Computed values

Within collision-limit rate theory on PBE0-D3(BJ)//ωB97X-D3(BJ), the gas-phase ligand exchange Co(Me-amd)2 + Zn(C2H5)2 → Co(Me-amd)(C2H5) + Zn(Me-amd)(C2H5) (Me-amd: N,N'-dimethylacetamidinate) (remark: not checked against measurements; no saddle was found, and the real rate may be far lower; a ground state's spin is unsure) is found to have a log10 of an upper bound on the rate constant in cm³ molecule⁻¹ s⁻¹ (100 °C, high-pressure limit) of -16.7, a log10 of an upper bound on the rate constant in cm³ molecule⁻¹ s⁻¹ (200 °C, high-pressure limit) of -14.9, a log10 of an upper bound on the rate constant in cm³ molecule⁻¹ s⁻¹ (300 °C, high-pressure limit) of -13.7 and a log10 of an upper bound on the rate constant in cm³ molecule⁻¹ s⁻¹ (400 °C, high-pressure limit) of -12.9.
the gas-phase protolysis Co(tmeda)Cl2 + (CH3)3CNH2 → Co((CH3)3CNH)(tmeda)Cl + HCl (tmeda: tetramethylethylenediamine) was studied in collision-limit rate theory on ωB97M-V//ωB97X-D3(BJ) (remark: this method missed its lab check on rates; no saddle was found, and the real rate may be far lower), where its log10 of an upper bound on the rate constant in cm³ molecule⁻¹ s⁻¹ (100 °C, high-pressure limit) equals -29.2, its log10 of an upper bound on the rate constant in cm³ molecule⁻¹ s⁻¹ (200 °C, high-pressure limit) equals -25.4, its log10 of an upper bound on the rate constant in cm³ molecule⁻¹ s⁻¹ (300 °C, high-pressure limit) equals -22.9 and its log10 of an upper bound on the rate constant in cm³ molecule⁻¹ s⁻¹ (400 °C, high-pressure limit) equals -21.1.
Within collision-limit rate theory on PBE0-D3(BJ)//ωB97X-D3(BJ), the gas-phase protolysis RhCl(PF3)2 + CH3CH(CH3)OH → Rh(CH3CH(CH3)O)(PF3)2 + HCl (remark: the same calculation in ωB97M-V missed its lab check on rates; no saddle was found, and the real rate may be far lower) is found to have a log10 of an upper bound on the rate constant in cm³ molecule⁻¹ s⁻¹ (100 °C, high-pressure limit) of -22.5, a log10 of an upper bound on the rate constant in cm³ molecule⁻¹ s⁻¹ (200 °C, high-pressure limit) of -20.2, a log10 of an upper bound on the rate constant in cm³ molecule⁻¹ s⁻¹ (300 °C, high-pressure limit) of -18.7 and a log10 of an upper bound on the rate constant in cm³ molecule⁻¹ s⁻¹ (400 °C, high-pressure limit) of -17.6.
Within collision-limit rate theory on PW6B95-D3(BJ)//ωB97X-D3(BJ), the reaction of Ga(OH)₂F with H₂O to form Ga(OH)₃ and HF in the gas phase (remark: the same calculation in ωB97M-V missed its lab check on rates; no saddle was found, and the real rate may be far lower) is found to have a log10 of an upper bound on the rate constant in cm³ molecule⁻¹ s⁻¹ (100 °C, high-pressure limit) of -13.7, a log10 of an upper bound on the rate constant in cm³ molecule⁻¹ s⁻¹ (200 °C, high-pressure limit) of -12.9, a log10 of an upper bound on the rate constant in cm³ molecule⁻¹ s⁻¹ (300 °C, high-pressure limit) of -12.3 and a log10 of an upper bound on the rate constant in cm³ molecule⁻¹ s⁻¹ (400 °C, high-pressure limit) of -11.8.
the protolysis reaction IrCl₃(g) + (CH₃)₂NNH₂(g) → Ir(CH₃N(CH₃)NH)Cl₂(g) + HCl(g) was studied in collision theory for hard spheres 5 Å across (remark: not checked against measurements; no saddle was found, and the real rate may be far lower; needs a change of spin, so may be far slower), where its log10 of an upper bound on the rate constant in cm³ molecule⁻¹ s⁻¹ (100 °C, singlet path, high-pressure limit) equals -9.5, its log10 of an upper bound on the rate constant in cm³ molecule⁻¹ s⁻¹ (200 °C, singlet path, high-pressure limit) equals -9.5, its log10 of an upper bound on the rate constant in cm³ molecule⁻¹ s⁻¹ (300 °C, singlet path, high-pressure limit) equals -9.4 and its log10 of an upper bound on the rate constant in cm³ molecule⁻¹ s⁻¹ (400 °C, singlet path, high-pressure limit) equals -9.4.
the gas-phase abstraction Ti(N(CH3)2)3Cp + OH → Ti(CH3NCH2)(N(CH3)2)2Cp + H2O was studied in collision theory for hard spheres 5 Å across (remark: not checked against measurements; no saddle was found, and the real rate may be far lower), where its log10 of an upper bound on the rate constant in cm³ molecule⁻¹ s⁻¹ (100 °C, high-pressure limit) equals -9.3, its log10 of an upper bound on the rate constant in cm³ molecule⁻¹ s⁻¹ (200 °C, high-pressure limit) equals -9.2, its log10 of an upper bound on the rate constant in cm³ molecule⁻¹ s⁻¹ (300 °C, high-pressure limit) equals -9.2 and its log10 of an upper bound on the rate constant in cm³ molecule⁻¹ s⁻¹ (400 °C, high-pressure limit) equals -9.1.
the bimolecular gas-phase exchange GaH₂(C₂H₅) + AlH₃ → GaH₃ + AlH₂(C₂H₅) was studied in collision-limit rate theory on ωB97M-V//ωB97X-D3(BJ) (remark: not checked against measurements; no saddle was found, and the real rate may be far lower; the pair may be trapped as a complex), where its log10 of an upper bound on the rate constant in cm³ molecule⁻¹ s⁻¹ (100 °C, high-pressure limit) equals -9.4, its log10 of an upper bound on the rate constant in cm³ molecule⁻¹ s⁻¹ (200 °C, high-pressure limit) equals -9.3, its log10 of an upper bound on the rate constant in cm³ molecule⁻¹ s⁻¹ (300 °C, high-pressure limit) equals -9.3 and its log10 of an upper bound on the rate constant in cm³ molecule⁻¹ s⁻¹ (400 °C, high-pressure limit) equals -9.3.
the gas-phase reaction of SnCl₂ with (CH₃)₃CNH₂ giving Sn((CH₃)₃CNH)Cl and HCl was studied in collision-limit rate theory on PW6B95-D3(BJ)//ωB97X-D3(BJ) (remark: the same calculation in ωB97M-V missed its lab check on rates; no saddle was found, and the real rate may be far lower), where its log10 of an upper bound on the rate constant in cm³ molecule⁻¹ s⁻¹ (100 °C, high-pressure limit) equals -21.7, its log10 of an upper bound on the rate constant in cm³ molecule⁻¹ s⁻¹ (200 °C, high-pressure limit) equals -19.5, its log10 of an upper bound on the rate constant in cm³ molecule⁻¹ s⁻¹ (300 °C, high-pressure limit) equals -18.0 and its log10 of an upper bound on the rate constant in cm³ molecule⁻¹ s⁻¹ (400 °C, high-pressure limit) equals -17.0.